Calculated properties

r2SCAN run on Sn2Mo3Hf3 [No. 155], +2.4% biaxial strain in (11-20), no Poisson relaxation finished: mean distance to the nearest neighbour = 2.765 Å, shortest distance from Hf to its first shell of neighbours = 2.685 Å, longest distance from Hf to its first shell of neighbours = 3.460 Å
PBEsol run on TiKRbCl6 [No. 216], +1% [001] uniaxial strain, lateral dimensions fixed finished: mean distance to the nearest neighbour = 2.588 Å, shortest distance from Ti to its first shell of neighbours = 2.335 Å, longest distance from Ti to its first shell of neighbours = 2.339 Å
PBEsol run on MgZn2O3 [Cm], on the lattice of CdZn2O3 finished: mean distance to the nearest neighbour = 2.040 Å, mean distance from the Mg site to its 4 nearest neighbours = 2.043 Å
PBEsol run on MnB2 [P6/mmm], +3% biaxial strain in the (0001) plane, other dimensions held finished: mean distance to the nearest neighbour = 1.947 Å, shortest distance from Mn to its first shell of neighbours = 2.288 Å, longest distance from Mn to its first shell of neighbours = 2.288 Å
PBEsol run on TiGaAl [I41md], +3% uniaxial strain along [001], other dimensions held finished: mean distance to the nearest neighbour = 2.701 Å, shortest distance from Ti to its first shell of neighbours = 2.703 Å, longest distance from Ti to its first shell of neighbours = 3.087 Å
PBEsol run on wolframite-type ScNbO4 [P2/c], on the lattice of YNbO4 finished: mean distance to the nearest neighbour = 1.978 Å, mean distance from the Sc site to its 8 nearest neighbours = 2.391 Å
r2SCAN run on Na2GeS3 [Cmc21], on the lattice of Ag2GeS3 finished: mean distance to the nearest neighbour = 2.331 Å, mean distance from the Na site to its 4 nearest neighbours = 2.693 Å
PBE run on PdCu5 [C2/m], +1.6% biaxial strain in the (010) plane, other dimensions held finished: mean distance to the nearest neighbour = 2.602 Å, shortest distance from Pd to its first shell of neighbours = 2.640 Å, longest distance from Pd to its first shell of neighbours = 2.687 Å
PBEsol run on matlockite-type BaFCl, lattice fixed to that of BaFBr finished: mean distance to the nearest neighbour = 2.889 Å, mean distance from the Cl site to its 9 nearest neighbours = 3.368 Å
PBE run on GeBiSbTe4, 2D form, -2% in-plane uniaxial strain perpendicular to the shortest lattice vector finished: mean distance to the nearest neighbour = 2.986 Å, height between the outermost atoms = 11.30 Å, shortest distance from Te to its first shell of neighbours = 2.816 Å, longest distance from Te to its first shell of neighbours = 3.307 Å, transverse strain in the plane = 0.545 %
PBEsol run on Sn2HfS5Se, 2D form, +1.2% equibiaxial in-plane strain finished: mean distance to the nearest neighbour = 2.564 Å, height between the outermost atoms = 3.050 Å, shortest distance from Sn to its first shell of neighbours = 2.560 Å, longest distance from Sn to its first shell of neighbours = 2.671 Å
PBE run on MnCaSe3 [No. 87], +0.75% isotropic strain within the (110) plane (remark: not the ground state; doubtful: the cell's symmetry or starting geometry may have kept it from a lower structure) finished: mean distance to the nearest neighbour = 2.634 Å, shortest distance from Mn to its first shell of neighbours = 2.401 Å, longest distance from Mn to its first shell of neighbours = 2.421 Å
PBEsol run on CdSc [No. 221], lattice fixed to that of ScRu finished: mean distance to the nearest neighbour = 2.744 Å, mean distance from the Cd site to its 8 nearest neighbours = 2.744 Å
PBE run on Cr4Mo4CN7 [No. 156], +2.4% biaxial strain in (0001), no Poisson relaxation (remark: doubtful) finished: mean distance to the nearest neighbour = 2.111 Å, shortest distance from Cr to its first shell of neighbours = 2.067 Å, longest distance from Cr to its first shell of neighbours = 2.097 Å
PBEsol run on WMo [R-3m], on the lattice of NbMo finished: mean distance to the nearest neighbour = 2.711 Å, mean distance from the W site to its 6 nearest neighbours = 2.711 Å
r2SCAN run on V2HfH4 [No. 88], -1.5% biaxial strain in (001), no Poisson relaxation finished: mean distance to the nearest neighbour = 1.807 Å, shortest distance from V to its first shell of neighbours = 1.775 Å, longest distance from V to its first shell of neighbours = 1.804 Å
PBEsol run on SnGeO4 [Cmmm], +2.4% uniaxial strain along [010], other dimensions held finished: mean distance to the nearest neighbour = 1.939 Å, shortest distance from Ge to its first shell of neighbours = 1.897 Å, longest distance from Ge to its first shell of neighbours = 1.958 Å
PBE run on ZnSb4 [No. 14], lattice fixed to that of CdSb4 finished: mean distance to the nearest neighbour = 2.805 Å, mean distance from the Zn site to its 6 nearest neighbours = 3.109 Å
r2SCAN run on La2ScTaO7 [Cmmm], on the lattice of La2LuTaO7 finished: mean distance to the nearest neighbour = 2.151 Å, mean distance from the Sc site to its 8 nearest neighbours = 2.477 Å
PBEsol run on MgKHBr2 [No. 47], lattice fixed to that of RbMgHBr2 finished: mean distance to the nearest neighbour = 2.564 Å, mean distance from the K site to its 8 nearest neighbours = 3.387 Å
r²SCAN+rVV10 run on Sn4S2SeTe [No. 6], lattice fixed to that of Ge4S2SeTe finished: mean distance to the nearest neighbour = 2.638 Å, mean distance from the Sn site to its first shell of neighbours = 2.638 Å
PBEsol run on GaIn2Cu3Se6 [No. 115], +1% biaxial strain in (001), no Poisson relaxation finished: mean distance to the nearest neighbour = 2.448 Å, shortest distance from Se to its first shell of neighbours = 2.401 Å, longest distance from Se to its first shell of neighbours = 2.624 Å
PBEsol run on WFe7 [No. 229], applied [110]–[001] shear of +2.25% finished: mean distance to the nearest neighbour = 2.444 Å, shortest distance from W to its first shell of neighbours = 2.444 Å, longest distance from W to its first shell of neighbours = 2.496 Å
PBE+D3(BJ) run on Bi3As3Te4Se2 [No. 156], lattice fixed to that of Bi3Sb3Te4Se2 finished: mean distance to the nearest neighbour = 2.948 Å, mean distance from the As site to its 6 nearest neighbours = 2.962 Å